Simulation summary

Compound; Symmetry; Theory; Computed smallest valence-to-conduction band gap at the same k-point [eV]
SnMgSeTe; P3m1; r2SCAN; 0.553